Calculated properties

Q: What does harmonic transition-state theory on optB88-vdW//rev-vdW-DF2 give for splitting of CHNC(CH₃)NC* into co-products CH₃CNCH* and CN* on the (111) face of iridium (remark: the same calculation in rev-vdW-DF2 missed its lab check on barriers)?
A: The 200 °C forward rate constant, log10(k/s⁻¹) is -3.2, the 300 °C forward rate constant, log10(k/s⁻¹) is -0.3, the 400 °C forward rate constant, log10(k/s⁻¹) is 1.7 and the base-10 logarithm of the per-site reverse rate constant in s⁻¹ at 300 °C and unit coverages is 7.1.

Task: estimate the harmonic transition-state theory on optB88-vdW//rev-vdW-DF2 result for the reaction MoO2* → MoO* + O* on Si-terminated tetragonal MoSi2(112) (remark: the same calculation in rev-vdW-DF2 missed its lab check on barriers; a much lower path may exist).
Answer: 200 °C forward rate constant, log10(k/s⁻¹) 0.2, 300 °C forward rate constant, log10(k/s⁻¹) 2.4, 400 °C forward rate constant, log10(k/s⁻¹) 3.9 and base-10 logarithm of the per-site reverse rate constant in s⁻¹ at 300 °C and unit coverages 5.1

Q: What does harmonic transition-state theory on rev-vdW-DF2 give for the decomposition of adsorbed SiClOC(CH₃)(CHC(CH₃)(O)) to adsorbed acetylacetonate and adsorbed SiCl on the ruthenium/silicon-terminated (110) face of RuSi in the CsCl structure (acac: acetylacetonate) (remark: this method missed its lab check on barriers; no saddle was found on the path)?
A: The 200 °C forward rate constant, log10(k/s⁻¹) is 6.9, the 300 °C forward rate constant, log10(k/s⁻¹) is 8.2, the 400 °C forward rate constant, log10(k/s⁻¹) is 9.1 and the base-10 logarithm of the per-site reverse rate constant in s⁻¹ at 300 °C and unit coverages is 12.0.

Task: estimate the harmonic transition-state theory on RPBE//rev-vdW-DF2 result for the reaction MoCp2* → Mo(Cp)* + (Cp)* on Mo/N-terminated β-Mo2N(001).
Answer: 200 °C forward rate constant, log10(k/s⁻¹) 8.2, 300 °C forward rate constant, log10(k/s⁻¹) 9.3, 400 °C forward rate constant, log10(k/s⁻¹) 10.1 and base-10 logarithm of the per-site reverse rate constant in s⁻¹ at 300 °C and unit coverages 6.2